compound  space group  theory  result
PbAgHo  P63mc, No. 186  DFT-r2SCAN  density 10.89 g/cm³; energy above competing phases -61 meV/atom; states at Fermi level 0.13 per eV per atom
TiC on 2.5 nm HfO2 and 0.7 nm SiO2, oxygen plane with 2 N, contact plane with 4 Ga  -  PBEsol rigid separation  work of separation 4.14 J/m²
AlKGe2O6  C2/c, No. 15  a learned potential, which relaxed it where DFT didn't  volume, as a learned potential alone relaxes it 11.60 Å³ per atom; formation energy, as a learned potential alone relaxes it -2.390 eV per atom; energy above rivals, as a learned potential alone relaxes it 48 meV per atom
GaNiSb  R-3m, No. 166  DFT-r2SCAN  net magnetic moment 0.00 μB per atom